Computed values

At the PBEsol level, Pb substituting for Tl in TlBr (thallium(I) bromide) (P6₃/mmc, No. 194) (sublattice concentration 1/18) shows a theoretical widest gap in the density of states around EF of 1.540 eV and a theoretical HOMO-LUMO gap of 0.000 eV. Experimentally, undoped TlBr (CsCl type, Pm-3m) has a band gap of 2.68 eV (indirect).